DFT results

According to our DFT code (r2SCAN), ZnTe, doped with 10^15.87 cm⁻³ Na and 10^16 cm⁻³ Cl, grown at 475 °C with anion share 0.45 has a log₁₀(p/cm⁻³) of 16.48, an acceptor ionization energy of 0.0447 eV and a supersaturation of the dopant of 0.352 eV.

At the HSE (25% exact exchange in Si, 33% in Ge) defect energies with mass action level, co-doped SiGe alloy (Ge fraction: 10%, Ga doping: 10^20.35/cm³, Sn doping: 10^20/cm³, growth conditions: 900 °C and 10^0 bar hydrogen) shows a log₁₀(p/cm⁻³) of 20.35 and a supersaturation of the dopant of 0.344 eV.

According to VASP (PBEsol with hybrid band edges), WS2, doped with 10^20.6 cm⁻³ Ta, grown at 900 °C with anion share 0.6 has a log₁₀(p/cm⁻³) of 20.60 and a supersaturation of the dopant of 0.128 eV.

At the VASP (PBEsol with hybrid band edges) level, GaP grown in a hydrogen ambient (10^−1 bar, 720 °C, anion share 0.9) with Zn at a doping level of 10^19.3 cm⁻³ and given a post-growth anneal at 550 °C shows a log₁₀(p/cm⁻³) of 18.55, an acceptor ionization energy of 0.0451 eV, a log10 of the solid solubility limit in atoms/cm³ of 18.50 and a supersaturation of the dopant of 0.252 eV.

According to our DFT code (r2SCAN), a crystal of InP grown at anion share 0.9 and a temperature of 1000 °C, with magnesium doping of 10^18.4 per cm³ has a log₁₀(p/cm⁻³) of 18.31 and a supersaturation of the dopant of -0.217 eV.

At the DFT code (r2SCAN) level, GaSb with 40% AlSb, doped with 10^19.1 cm⁻³ Mg, grown at 520 °C with anion share 0.5 and 10^−3 bar of hydrogen, annealed at 350 °C shows a log₁₀(p/cm⁻³) of 19.10, an acceptor ionization energy of 0.0183 eV, a log10 of the solid solubility limit in atoms/cm³ of 19.47 and a supersaturation of the dopant of -0.125 eV.

According to VASP (PBEsol with hybrid band edges), a crystal of GaSe grown at anion share 1 and a temperature of 800 °C, with zinc doping of 10^18 per cm³ has a log₁₀(p/cm⁻³) of 15.80, an acceptor ionization energy of 0.239 eV, a log10 of the solid solubility limit in atoms/cm³ of 17.69 and a supersaturation of the dopant of 0.117 eV.

At the VASP (PBEsol) level, WSe2, doped with 10^20.7 cm⁻³ Ta, grown at 1100 °C with anion share 0.6 shows a log₁₀(p/cm⁻³) of 20.70 and a supersaturation of the dopant of -0.369 eV.